BeZn2O3 in Imm2 was studied in r2SCAN with independent particles and HSE06's gap, where its Abbe number (νd) equals 30.9, its spread in the absorption edge across light polarizations equals 0.37 eV, its electronic contribution to the relative permittivity at the independent-particle level equals 3.44, its maximum theoretical power conversion efficiency (PCE) of a solar absorber layer 500 nm thick equals 0.7 % and its α at λ = 589 nm equals 0.00 per μm.
Within r2SCAN with independent particles and HSE06's gap, MoO2Cl2 in C2/m is found to have an Abbe number (νd) of 9.9, a spread in the absorption edge across light polarizations of 0.31 eV, an electronic contribution to the relative permittivity at the independent-particle level of 4.49, a maximum theoretical power conversion efficiency (PCE) of a solar absorber layer 500 nm thick of 2.4 % and an α at λ = 589 nm of 0.00 per μm.
Within r2SCAN+rVV10 with independent particles and HSE06's gap, K4BaU3O12 in Fmm2 is found to have an Abbe number (νd) of 27.5, a spread in the absorption edge across light polarizations of 0.29 eV, an electronic contribution to the relative permittivity at the independent-particle level of 3.46, a maximum theoretical power conversion efficiency (PCE) of a solar absorber layer 500 nm thick of 0.0 % and an α at λ = 589 nm of 0.00 per μm.
Within r2SCAN with independent particles and G0W0's gap, Hf3O3N2 in R-3m is found to have an Abbe number (νd) of 28.0, a spread in the absorption edge across light polarizations of 0.11 eV, an electronic contribution to the relative permittivity at the independent-particle level of 5.79, a maximum theoretical power conversion efficiency (PCE) of a solar absorber layer 500 nm thick of 0.0 % and an α at λ = 589 nm of 0.00 per μm.
Within r2SCAN with independent particles and HSE06's gap, wulfenite (MoPbO4) is found to have an Abbe number (νd) of 17.9, a spread in the absorption edge across light polarizations of 0.51 eV, an electronic contribution to the relative permittivity at the independent-particle level of 5.13, a maximum theoretical power conversion efficiency (PCE) of a solar absorber layer 500 nm thick of 0.1 % and an α at λ = 589 nm of 0.00 per μm.
Within r2SCAN with independent particles and HSE06's gap, Lu2Pb4O7 in P2_1 is found to have an Abbe number (νd) of 12.6, a spread in the absorption edge across light polarizations of 0.27 eV, an electronic contribution to the relative permittivity at the independent-particle level of 4.94, a maximum theoretical power conversion efficiency (PCE) of a solar absorber layer 500 nm thick of 3.2 % and an α at λ = 589 nm of 0.00 per μm.
Within r2SCAN with independent particles and HSE06's gap, Mo2O5Cl2 in Cmc21 is found to have an Abbe number (νd) of 11.5, a spread in the absorption edge across light polarizations of 0.21 eV, an electronic contribution to the relative permittivity at the independent-particle level of 4.82, a maximum theoretical power conversion efficiency (PCE) of a solar absorber layer 500 nm thick of 1.9 % and an α at λ = 589 nm of 0.00 per μm.
TiMgCs3Br9 in P6_322 was studied in r2SCAN with independent particles and HSE06's gap, where its Abbe number (νd) equals 7.6, its spread in the absorption edge across light polarizations equals 0.02 eV, its electronic contribution to the relative permittivity at the independent-particle level equals 3.59, its maximum theoretical power conversion efficiency (PCE) of a solar absorber layer 500 nm thick equals 5.0 % and its α at λ = 589 nm equals 0.00 per μm.
ScCsP2S6 in P312 was studied in r2SCAN+rVV10 with independent particles and HSE06's gap, where its Abbe number (νd) equals 14.6.
Within r2SCAN with independent particles and HSE06's gap, Zr5Ba11Sb6O33 in R3m is found to have an Abbe number (νd) of 13.5, a spread in the absorption edge across light polarizations of 0.01 eV, an electronic contribution to the relative permittivity at the independent-particle level of 4.61, a maximum theoretical power conversion efficiency (PCE) of a solar absorber layer 500 nm thick of 3.1 % and an α at λ = 589 nm of 0.00 per μm.
Ba6PdTi2O11 in Immm was studied in r2SCAN+rVV10 with independent particles and HSE06's gap, where its Abbe number (νd) equals 22.6, its spread in the absorption edge across light polarizations equals 0.19 eV, its electronic contribution to the relative permittivity at the independent-particle level equals 4.55, its maximum theoretical power conversion efficiency (PCE) of a solar absorber layer 500 nm thick equals 0.1 % and its α at λ = 589 nm equals 0.00 per μm.
Within r2SCAN with independent particles and HSE06's gap, Si3F10 in C2 is found to have an Abbe number (νd) of 10.0, an electronic contribution to the relative permittivity at the independent-particle level of 1.77, a maximum theoretical power conversion efficiency (PCE) of a solar absorber layer 500 nm thick of 2.5 % and an α at λ = 589 nm of 0.00 per μm.